The (110) surface of PtNiCu2 [Pmm2] (8.5 Å film) was studied in EAM (force field), where its surface formation energy equals 2.11 J/m².
Within rev-vdW-DF2, the LiSbTe2 (1 0 0) surface [P-42_1m] (film 14.6 angstroms in thickness) (remark: doubtful: it includes the strain energy of another functional's geometry) is found to have a surface formation energy of 0.28 J/m².